Simulation summary

## thermal ALD of Ru on Ru(10-11) from Ru(dmbd)(CO)3, then N2H4, doses: 10 Pa for 2 s then 100 Pa for 10 s, with 5 s purges, dmbd: 2,3-dimethylbutadiene
a mean-field microkinetic model on RPBE//rev-vdW-DF2 (worse than guessing on published processes) results
remark: this model missed its lab check; the precursor already loosens a ligand as it lands; the model has no sink for the precursor's carbon, so any that stays limits growth; self-limited growth
net growth per cycle of ruthenium at a deposition temperature of 400 °C: 0.38 atoms/nm²